DFT results

r²SCAN run on FeCoNi (P4/mmm), (110) surface, 6.9 Å film finished: work function = 4.45 eV
r²SCAN run on La2Y2PtCu3 (Pmm2, orthorhombic) finished: transverse speed of sound in a polycrystal = 1.607 km/s, elastic Debye temperature = 188.3 K